At the HSEsol level, Al16Bi8TeSe31 (space group P1) shows a calculated band gap Eg of 2.87 eV.

According to DFT-HSE06, rhodochrosite (MnCO3) (space group R-3c) has a calculated band gap Eg of 5.47 eV.

At the r²SCAN+rVV10 level, NaP (space group P212121) shows a calculated band gap Eg of 1.22 eV.

At the PBE0 level, Zn7Hf8VF48 (space group R-3) shows a calculated band gap Eg of 4.20 eV.

At the DFT-HSE06 level, TiGe2O6 (space group C2/c) shows a calculated band gap Eg of 5.13 eV.

At the HSE06 with spin-orbit coupling level, Sn2ZnMgAs4 (space group I-4) shows a calculated band gap Eg of 0.87 eV.

According to DFT-HSE06, Ba5P4 (space group Cmce) has a calculated band gap Eg of 1.54 eV.

At the DD-r²SCANH with spin-orbit coupling level, InB3O6 (space group C2) shows a calculated band gap Eg of 7.62 eV.